r2SCAN gives RbNaMg2Bi2 (P4mm, no. 99) an electron effective mass of 0.08 m_0. MVS gives Tl2PbI2Cl2 (Cm, no. 8) an electron effective mass of 0.79 m_0. PBEsol gives BeCd2Se3 (P3m1, no. 156) an electron effective mass of 0.10 m_0. r2SCAN+D3(BJ)-ATM predicts that LaLuSe3 (Pnma, no. 62) has an electron effective mass of 1.09 m_0. HSE06 gives Cu2ZnGeTe2Se2 (P1, no. 1) (remark: doubtful) an electron effective mass of 0.11 m_0. PBEsol gives SnBeSeTe (P6_3mc, no. 186) (remark: doubtful: the gap is so narrow that the bands may be inverted) an electron effective mass of 0.43 m_0. LDA predicts that Bi2SeO6 (Ccce, no. 68) has an electron effective mass of 0.46 m_0. TASK gives MgSc2GeN4 (I-42m, no. 121) an electron effective mass of 0.63 m_0. LDA gives ZnIn3PTe2Se2 (P1) an electron effective mass of 0.08 m_0. r2SCAN gives Ga3BP3Bi (Amm2, no. 38) an electron effective mass of 0.19 m_0. vdW-DF3-opt1 gives Li2ScGaSe4 (I-4, no. 82) an electron effective mass of 0.71 m_0. rVV10 gives La2Y2TeSe3At4 (Cm, no. 8) an electron effective mass of 1.36 m_0. r2SCAN predicts that Sr3Se2Te (P-3m1, no. 164) has an electron effective mass of 0.38 m_0. r2SCAN+rVV10 gives ScSO (Cmce) (remark: doubtful) an electron effective mass of 0.72 m_0. HSE06 gives LaCuSnS3 (P21/m) (remark: doubtful: this method may have relaxed the cell to another structure than the given one) an electron effective mass of 0.83 m_0. WC predicts that NbRhPb (F-43m) has an electron effective mass of 0.21 m_0. HSE06 predicts that Sr2Li2HfSe5 (C2/m, no. 12) has an electron effective mass of 0.42 m_0. HSE06 predicts that Zn5S4Te (I-4m2, no. 119) has an electron effective mass of 0.19 m_0. r2SCAN predicts that TiSi4C5 (R3m, no. 160) has an electron effective mass of 0.97 m_0. HSE06 predicts that Al4PN3 (Pm-3m, no. 221) has an electron effective mass of 0.27 m_0. r2SCAN+D3(BJ) gives Be2F3I (Cm, no. 8) an electron effective mass of 0.48 m_0. LDA gives Y2ScAlN4 (Pmmm, no. 47) (remark: doubtful: the gap is so narrow that the bands may be inverted) an electron effective mass of 0.15 m_0. HLE16 gives PdS6F2 (C2/m, no. 12) an electron effective mass of 1.35 m_0. r2SCAN predicts that Ca6S5 (C2/m, no. 12) (remark: doubtful) has an electron effective mass of 0.61 m_0. HSEsol gives Ga2B2As3Sb (R3m, no. 160) an electron effective mass of 0.17 m_0. vdW-DF-cx predicts that HgGa2SeTe3 (P1, no. 1) has an electron effective mass of 0.08 m_0. PBEsol gives Lu4TeS5 (Pm, no. 6) an electron effective mass of 0.46 m_0. BLYP gives cubic perovskite CsMgCl3 (Pm-3m) an electron effective mass of 0.36 m_0. PBEsol+U predicts that Ag2SiS3 (Cmc2_1, no. 36) has an electron effective mass of 0.20 m_0. PBEsol gives LuSc3S4F4 (I4mm) an electron effective mass of 0.45 m_0. HISS gives GaSc2Al2N5 (C2, no. 5) an electron effective mass of 0.97 m_0. r2SCAN gives LiZnSbO4 (I-4, no. 82) an electron effective mass of 0.42 m_0.